Calculated properties

When Mg/W co-substituted Pca2₁ ZrO$_{2}$ (Mg on 6.25% of cation sites, W on 6.25% of cation sites) (zero stress, one Zr$_{28}$Mg$_{2}$W$_{2}$O$_{64}$ special quasirandom structure (SQS)) is calculated with DFT-LDA, the ⟨ε^S⟩, static relative permittivity is 25.3, the static dielectric constant along the long a axis at fixed strain is 21.6, the static dielectric tensor component ε$_{22}$ at constant strain is 27.2 and the ε$_{cc}$(0) at fixed strain, c being the polar axis is 27.1.
When a surface Ta atom (bonded to H and 3 N, and to O of the adsorbate; level with the adsorbate-free surface's top heavy atom; one of 2 alike) beside reacted MeOH (split into CH3O (on Ta) and H (on Ta)) on bare θ-TaN(0001), ending in Ta (adsorbed at an areal density of 1.12/nm²) is calculated with r2SCAN+rVV10 (remark: the surface is metastable, as it has a lower form; other products may be lower), the Ta-H bond distance is 2.07 angstrom, the d$_{min}$(Ta–N) is 2.23 angstrom, the d$_{max}$(Ta–N) is 2.25 angstrom and the r(Ta_surf–O_ads) is 2.26 angstrom.
We ran r2SCAN+rVV10 on zinc blende ZnO doped with Zr on 4.17% of cation sites, charge-compensated by cation vacancies on 4.17% of cation sites (zero stress, one Zn$_{44}$Zr$_{2}$O$_{48}$ special quasirandom structure (SQS)) and found that its crystal volume per cation-sublattice site is 23.32 Å3.
We ran r²SCAN on an O atom (bonded to 3 In and 1 Ga at 1.98 to 2.32 Å) in amorphous InGaZnO_x (In/Ga/Zn molar ratio 2/1/1) (melt-quench model no. 8, without defects) (remark: such values missed their lab check; a learned potential made the glass) and found that its C_Q(¹⁷O) is 2.00 MHz and its η$_{Q}$ is 0.78.
We ran r²SCAN on the Ca–Nb complex (Ca$_{\mathrm{Zr}}$–Nb$_{\mathrm{Zr}}$) in monoclinic zirconia (charge -1, atom: Ca with 7 O at 2.20 to 2.38 Å, part of the defect) and found that its ground-state q$_{Bader}$(Ca) is 1.57 e.
We ran DD-PBE0 on HSE06 geometries on the La–Ta complex (La$_{\mathrm{Zr}}$–Ta$_{\mathrm{Hf}}$) in HZO (Pc) (polar orthorhombic phase, Hf and Zr in alternate (001) planes, charge +1, spin 1/2, about C1 symmetry, nucleus: Hf with 7 O at 2.01 to 2.33 Å, 2.08 Å from the atom with the most spin) (remark: a lower, rearranged state exists; the isotropic part lacks core polarization) and found that its isotropic hyperfine coupling constant of ¹⁷⁷Hf is -23.3 MHz and its ¹⁷⁷Hf anisotropic hyperfine parameter b (A∥ = a + 2b) is -0.98 MHz.
We ran HSE on a Mo dopant on a Ga site (Mo$_{\mathrm{Ga}}$) in beta-gallium oxide (charge +1, spin 1, on the Ga site with 6 O at a mean 2.00 Å, about C1 symmetry, nucleus: Ga with 4 O at 1.82 to 1.87 Å, 3.36 Å from the atom with the most spin) (remark: the isotropic part lacks core polarization) and found that its principal value of A(⁶⁹Ga) closest to zero is 32.9 MHz, its middle principal value of A(⁶⁹Ga) by magnitude is 33.2 MHz and its gallium-69 hyperfine parameter along the principal axis of strongest coupling is 38.2 MHz.
We ran rev-vdW-DF2 on the surface reaction CH$_{2}$CH_ads → CH$_{2}$C_ads + H_ads on RuAl(110), Al/Ru termination (remark: this method missed its lab check) and found that its barrier height from the adsorbed reactant to the transition state is 0.37 eV.
We ran ωB97X-D3(BJ) on In(CH$_{3}$)$_{3}$ + NH$_{2}$ → In(CH$_{2}$)(CH$_{3}$)$_{2}$ + NH$_{3}$ (abstraction, gas phase) and found that its entropy of activation at 298 K with respect to the free reactants (doublet channel, 1 bar standard state) is -160.9 J/(mol K) and its ΔZPE‡ (doublet, relative to separated reactants) is 1.9 kJ/mol.
We ran ωB97M-V//ωB97X-D3(BJ) on the gas-phase dissociation S(OtBu)2⁻ → S(OtBu)⁻ + OtBu (remark: not checked against measurements) and found that its dissociation energy at 0 K is 1.19 eV.
We ran HSE06 on r2SCAN geometries on an O atom (bonded to 1 Ga and 3 Zn; to 1 Ga and 2 Zn without the defect; 2.96 Å from the defect) at interstitial H (charge -1; as H on metal; nearest metals Zn at 1.6 Å, Zn at 1.7 Å, Zn at 2.9 Å, Zn at 3.1 Å and Ga at 3.2 Å) in amorphous Ga-Zn mixed oxide with a molar Ga-to-Zn ratio of 1:2 (remark: such values missed their lab check; a learned potential made the glass; usually not the lowest form at this charge) and found that its C_Q(¹⁷O) is -4.03 MHz.
When a C atom (bonded to 3 H and Zn, and to Hf of the surface) of intact adsorbed ZnMe2 on HfO$_{2}$($\bar{1}$11) (monoclinic, hydroxylated, 2.3 terminal OH nm⁻² + 2.3 bridging OH nm⁻²) (adsorbed at an areal density of 0.76/nm²) is calculated with HSE06 ΔSCF on r2SCAN+rVV10 geometries (remark: not checked against measurements), the core-level C 1s binding-energy shift (relative to C bonded to 3 H and Zn in gaseous ZnMe2) is -0.80 eV.
We ran DLPNO-CCSD(T)/CBS//B3LYP-D4 plus ωB97M-V/SMD solvation on the reaction of neutral HF with SiF$_{3}$-CH$_{2}$F in water that breaks the Si-C bond (cluster model of an as-made or post-plasma low-k film) (associative pathway, 3 additional explicit waters, etchant concentration 1 mol/L) (remark: this method missed its lab check) and found that its activation free energy at 25 °C (largest rise from the reactants or any earlier minimum, on or off the pathway) is 135.9 kJ/mol and its base-10 logarithm of the per-bond Eyring rate in s⁻¹ at 25 °C and an etchant concentration of 1 mol L⁻¹ is -11.0.
When the reaction Ti(CH3)2Cp2(g) + 6 SiH2I2(g) → TiSi2(s) + 6 C2H4(g) + 4 SiI2(g) + 4 HI(g) is calculated with optB88-vdW//rev-vdW-DF2 (remark: this method missed its lab check, putting depositions too far uphill), the reaction energy without zero-point or thermal corrections is 8.62 eV, the reaction free energy ΔG(T = 200 °C, p$_{i}$ = 1 bar for each gas) is 3.50 eV, the reaction free energy ΔG(T = 300 °C, p$_{i}$ = 1 bar for each gas) is 2.43 eV and the reaction free energy ΔG(T = 400 °C, p$_{i}$ = 1 bar for each gas) is 1.38 eV.
We ran r2SCAN on HSE06 geometries on Y on Al's site next to a vacancy of N in wurtzite AlN (P63mc) (charge -2, spin 1/2, about Cs symmetry, nucleus: N with 4 Al at 1.84 to 1.97 Å, 3.73 Å from the atom with the most spin, mean of 2 alike) (remark: in a test radical the isotropic part was over 25% off the all-electron value) and found that its isotropic hyperfine parameter A$_{iso}$ of ¹⁴N is 2.73 MHz and its axial part b of the ¹⁴N hyperfine interaction (A∥ = a$_{iso}$ + 2b) is 0.64 MHz.
When an O atom (bonded to 1 In and 2 Ga; 3.87 Å from the defect) at an O vacancy with two H 4.0 and 5.8 Å away (charge +2; as one H on metal and a hydroxyl; the missing O was bonded to 3 Ga; the metals nearest to the vacant site are Ga at 2.1 Å, Ga at 2.2 Å, Ga at 2.6 Å, Ga at 2.8 Å and Ga at 3.0 Å) in amorphous In-Ga mixed oxide with a molar In-to-Ga ratio of 1:5 is calculated with LAK on r2SCAN geometries (remark: such values missed their lab check; a learned potential made the glass; includes a lasting rearrangement of the glass), the C_Q(¹⁷O) is 5.43 MHz.